At the PBEsol ΔSCF on r2SCAN+rVV10 geometries level, a surface Pt atom (bonded to H and 9 Pt; level with the adsorbate-free surface's top heavy atom; one of 4 alike) beside the adsorbed product of the step H2 → H* + H* (H2 dissociates at a bond to H) on bare Pt(111) (coverage 0.94 per nm²) (remark: the program warned about the relaxation's electronic state; the product may have lower forms) shows a core-level Pt 4f7/2 binding energy (from the Fermi level, calibrated to one measured line) of 70.82 eV and a core-level Pt 4f7/2 binding-energy shift (relative to the substrate's own line) of -0.24 eV.